Computed values

Calculations on MoAl3 [P63/mmc] with MACE-MPA-0 (machine-learned potential) yield a ΔEf of -0.2 eV atom⁻¹. Calculations on Mg5BeSSe5 [R3] with vdW-DF3-opt2 (remark: doubtful: it includes the strain energy of another functional's geometry) yield a ΔEf of -1.2 eV atom⁻¹. Calculations on Rb2AsGeH [P21/m] with r2SCAN+rVV10 yield a ΔEf of -0.4 eV atom⁻¹. Calculations on Hg2Cd3S3Se2 [R3m] with PET-OMat-S (machine-learned potential) yield a ΔEf of -0.4 eV atom⁻¹. Calculations on TaCrSi3C5 [P3m1] with PET-OMat-S (machine-learned potential) yield a ΔEf of 0.0 eV atom⁻¹. Calculations on Hf4SnS8Te2 [P3m1] with HSE06 (remark: doubtful: it includes the strain energy of another functional's geometry) yield a ΔEf of -1.3 eV atom⁻¹. Calculations on CaLuSi2 [Amm2] with MS-B86bl (remark: doubtful: it includes the strain energy of another functional's geometry) yield a ΔEf of -0.5 eV atom⁻¹. With HSE06, we obtain for ZrNbSi2Bi2 [P4mm] (remark: doubtful: it includes the strain energy of another functional's geometry) a ΔEf of -0.4 eV atom⁻¹. Calculations on WRu8 [I4/mmm] with HSE06 (remark: doubtful: it includes the strain energy of another functional's geometry) yield a ΔEf of 0.1 eV atom⁻¹. With PET-OMat-S (machine-learned potential), we obtain for SnGe3C2 [P3m1] a ΔEf of 0.6 eV atom⁻¹. Calculations on Hg3MgS4 [Amm2] with SOGGA11 yield a ΔEf of -0.4 eV atom⁻¹. Calculations on Hf4Ni4TlInSb2 [I-4] with PET-OMat-S+D3(BJ) (machine-learned potential) yield a ΔEf of -0.5 eV atom⁻¹. Calculations on Pd3TiTeSe7 [Cm] with rev-vdW-DF2 yield a ΔEf of -0.5 eV atom⁻¹. With r²SCAN, we obtain for NiAu8 [I4/mmm] a ΔEf of 0.0 eV atom⁻¹. Calculations on Cu6Pd2Sn3Sb [Pmm2] with HSE06 yield a ΔEf of 0.0 eV atom⁻¹. With rev-vdW-DF2, we obtain for V4SSe6Te [Cm] a ΔEf of -0.7 eV atom⁻¹.